Computed values

Task: estimate the r2SCAN linear response result for CsMn4AsS3 (Cmcm) (transition: Néel).
Answer: mean-field Néel temperature T_N from linear-response theory 1210 K, linear-response Curie–Weiss temperature ΘCW -2112 K, energy width of the spin-wave dispersion from a linear-response (LR) calculation 134 meV and magnon velocity from linear response 39.4 km s⁻¹